Simulation summary

[r2SCAN shifted to the HSE06 gap + SOC] Pb3Se2I2 [C2/m, No. 12]: refractive index at 589 nm (at 27° from c) = 3.67, refractive index at 589 nm (at 19° from a) = 4.28, refractive index at 589 nm (along b) = 4.36
[r2SCAN+rVV10 shifted to the HSE06 gap] RbAg5Cl8 [P-1]: refractive index at 589 nm (at 46° from b) = 0.65, refractive index at 589 nm (at 22° from c) = 1.27, refractive index at 589 nm (at 33° from a) = 1.88
[r2SCAN+U shifted to the HSE06 gap] NiLaB3O7 [Cmme, No. 67]: refractive index at 589 nm (along a) = 1.87, refractive index at 589 nm (along b) = 1.86, refractive index at 589 nm (along c) = 1.89
[r2SCAN+rVV10 shifted to the HSE06 gap] NBrCl [P-1, No. 2]: refractive index at 589 nm (at 26° from a) = 1.54, refractive index at 589 nm (nearly perpendicular to the ac plane) = 2.09, refractive index at 589 nm (at 33° from c) = 2.56